Formula; Symmetry; System; Theory; Remark; Result
Zr6C3N2; #12; (110)-oriented surface, 4.7 Å thin film; r2SCAN+D3(BJ); -; near-Fermi-level density of states (DOS, window half-width ≈ 0.2 eV) 0.588 states/eV per atom
L21 HoAu2In; -; -; WC; -; "near-Fermi-level density of states (DOS, window half-width ≈ 0.2 eV) 2.050 states/eV per atom; average band velocity magnitude at E_F 2.083 10⁵ m/s; near-E_F spin polarization -76.60 %; maximum atom-resolved spin moment 3.561 Bohr magnetons"
Co3Ni; #221; (111)-oriented surface, 8.0 Å thin film; mBEEF; -; "near-Fermi-level density of states (DOS, window half-width ≈ 0.2 eV) 0.842 states/eV per atom; maximum atom-resolved spin moment 1.902 Bohr magnetons"
V2CGe; #194; -; GGA-PBEsol; -; near-Fermi-level density of states (DOS, window half-width ≈ 0.2 eV) 0.657 states/eV per atom
Ni3Cu2Al5; #65; (100)-oriented surface, 4.1 Å thin film; GGA-PBEsol; -; near-Fermi-level density of states (DOS, window half-width ≈ 0.2 eV) 0.405 states/eV per atom
Sc3BiTe2; Immm; (001) surface, 12.4 Å film; r²SCAN; -; near-Fermi-level density of states (DOS, window half-width ≈ 0.2 eV) 0.807 states/eV per atom
Nb2Ru; -; (001) surface slab, thickness ~10 Å, Ta replacing the outermost Nb atoms; DFT-LDA; -; near-Fermi-level density of states (DOS, window half-width ≈ 0.2 eV) 1.394 states/eV per atom
Ca5Mg4Al; #123; (110)-oriented surface, 8.2 Å thin film; DFT-LDA; -; near-Fermi-level density of states (DOS, window half-width ≈ 0.2 eV) 0.872 states/eV per atom
SrGaBi; #62; (110)-oriented surface, 8.4 Å thin film; vdW-DF3-opt1; -; near-Fermi-level density of states (DOS, window half-width ≈ 0.2 eV) 0.223 states/eV per atom
Zr2NiP2; #194; -; r²SCAN; -; near-Fermi-level density of states (DOS, window half-width ≈ 0.2 eV) 0.181 states/eV per atom
Sc3Zr; P63/mmc; -; r²SCAN; -; near-Fermi-level density of states (DOS, window half-width ≈ 0.2 eV) 1.762 states/eV per atom
V2MoCr; #225; -; HSE; -; "near-Fermi-level density of states (DOS, window half-width ≈ 0.2 eV) 0.645 states/eV per atom; average band velocity magnitude at E_F 6.419 10⁵ m/s"
Fe2Zr2CSi2; #12; -; r²SCAN; -; near-Fermi-level density of states (DOS, window half-width ≈ 0.2 eV) 0.425 states/eV per atom
Ag7Cu; Cmmm; -; DFT-LDA; -; near-Fermi-level density of states (DOS, window half-width ≈ 0.2 eV) 0.246 states/eV per atom
TlInSe; #12; (100)-oriented surface, 21.6 Å thin film; TM; -; near-Fermi-level density of states (DOS, window half-width ≈ 0.2 eV) 0.145 states/eV per atom
ScInAl; #187; (11-20)-oriented surface, 9.3 Å thin film; N12-SX; doubtful; near-Fermi-level density of states (DOS, window half-width ≈ 0.2 eV) 0.378 states/eV per atom
NiHfAs2; -; (001) surface slab, roughly 13 angstroms thick, using the ordered phase's crystallographic axes; r²SCAN; -; near-Fermi-level density of states (DOS, window half-width ≈ 0.2 eV) 0.523 states/eV per atom
Ta2Ru3Al; #123; (110)-oriented surface, 8.8 Å thin film; HSE; doubtful; near-Fermi-level density of states (DOS, window half-width ≈ 0.2 eV) 0.349 states/eV per atom
Ca2LaZn2Ga2; R-3m; (11-20) surface, 11.1 Å film; r²SCAN; doubtful: the cells may differ in a second way, such as a distortion that only some of them made, so their differences needn't come from the stated change; near-Fermi-level density of states (DOS, window half-width ≈ 0.2 eV) 0.640 states/eV per atom
Ti8Si; I4/mmm; -; TM; -; near-Fermi-level density of states (DOS, window half-width ≈ 0.2 eV) 1.230 states/eV per atom
Zr2TaC2N; #156; -; HSE; -; near-Fermi-level density of states (DOS, window half-width ≈ 0.2 eV) 0.238 states/eV per atom
Sc4Ru3Si; #123; (110)-oriented surface, 9.1 Å thin film; SG4; -; near-Fermi-level density of states (DOS, window half-width ≈ 0.2 eV) 0.833 states/eV per atom
TiSiNbGe3; C2; (100) surface, 6.4 Å film; rev-vdW-DF2; -; near-Fermi-level density of states (DOS, window half-width ≈ 0.2 eV) 0.548 states/eV per atom
NbIrCo; #194; (10-10)-oriented surface, 10.9 Å thin film; GGA-PBEsol; -; near-Fermi-level density of states (DOS, window half-width ≈ 0.2 eV) 0.755 states/eV per atom